Computed values

compound	symmetry	method	result
Zr6GaSn	#200	r²SCAN	ω_p 3.60 eV; root-mean-square Fermi velocity 3.55 ×10⁵ m/s; ρ_0λ product 14.1 ×10⁻¹⁶ Ω m²; degree of transport spin polarisation 24 %
C14 TiZn2	#194	r²SCAN	ω_p 3.52 eV; root-mean-square Fermi velocity 3.86 ×10⁵ m/s; ρ_0λ product 16.3 ×10⁻¹⁶ Ω m²; ω_p,min 3.23 eV; max. plasma freq. 4.04 eV; figure of merit ρλ along the optimal transport axis 11.9 ×10⁻¹⁶ Ω m²
AgZn2	Fd-3m	r²SCAN	ω_p 6.36 eV; root-mean-square Fermi velocity 11.5 ×10⁵ m/s; ρ_0λ product 14.6 ×10⁻¹⁶ Ω m²
WRuIr2	#40	r²SCAN	ω_p 4.82 eV; root-mean-square Fermi velocity 5.77 ×10⁵ m/s; ρ_0λ product 13.0 ×10⁻¹⁶ Ω m²; ω_p,min 4.58 eV; max. plasma freq. 5.20 eV; figure of merit ρλ along the optimal transport axis 10.8 ×10⁻¹⁶ Ω m²
Sc4InGeN2	P-6m2	r²SCAN	ω_p 3.93 eV; root-mean-square Fermi velocity 4.69 ×10⁵ m/s; ρ_0λ product 15.9 ×10⁻¹⁶ Ω m²; ω_p,min 1.18 eV; max. plasma freq. 4.74 eV; figure of merit ρλ along the optimal transport axis 11.1 ×10⁻¹⁶ Ω m²
Ca2NiPt3Al4	#115	r²SCAN	ω_p 4.31 eV; root-mean-square Fermi velocity 5.17 ×10⁵ m/s; ρ_0λ product 14.7 ×10⁻¹⁶ Ω m²; ω_p,min 3.49 eV; max. plasma freq. 4.67 eV; figure of merit ρλ along the optimal transport axis 12.0 ×10⁻¹⁶ Ω m²
Ca6ZnGa3	#11	r²SCAN	ω_p 1.52 eV; root-mean-square Fermi velocity 2.74 ×10⁵ m/s; ρ_0λ product 61.2 ×10⁻¹⁶ Ω m²; ω_p,min 1.10 eV; max. plasma freq. 1.89 eV; figure of merit ρλ along the optimal transport axis 40.2 ×10⁻¹⁶ Ω m²
Tb3Cu4Si4	#71	r²SCAN	ω_p 3.15 eV; root-mean-square Fermi velocity 5.67 ×10⁵ m/s; ρ_0λ product 30.0 ×10⁻¹⁶ Ω m²; ω_p,min 2.46 eV; max. plasma freq. 3.86 eV; figure of merit ρλ along the optimal transport axis 21.8 ×10⁻¹⁶ Ω m²